* monoclinic zirconia [P21/c, no. 14], V_O–Ta_Zr, charge 0, spin 1/2, on the O site with 4 Zr at a mean 2.21 Å, about C1 symmetry, nucleus: Zr with 7 O at 2.05 to 2.27 Å, 3.42 Å from the atom with the most spin: HSE06 (remark: hardly checked against measurements for such a metal; the isotropic part lacks core polarization) axial ⁹¹Zr hyperfine coupling b (A∥ = a + 2b) 0.39 MHz